First-principles data

IrRu3 intermetallic (Imm2, orthorhombic) by PET-OMAD-S (machine-learned potential) => ΔE_mix vs. P63/mmc Ru and P63/mmc Ir -48.50 meV atom⁻¹